DFT (LDA) predicts that ordered Ga0.5Al0.5P0.5Sb0.5 (P3m1) (remark: without LO-TO splitting) has a highest optical phonon frequency at Γ of 385 cm-1.

DFT-PBEsol gives ScMg2TaO6 (Pmm2) an electron effective mass of 0.49 mₑ.

DFT-r2SCAN gives ordered Ta1.6Nb0.4C (C2/m) (+3% uniaxial deformation along [100]) an electronic density of states near the Fermi level (within about 0.4 eV) of 0.287 states/eV per atom.

DFT-r2SCAN predicts that ZrTa2C3 (P2_1/m) (-1% uniaxial deformation along [001]) has a volume of 11.6 A^3/atom.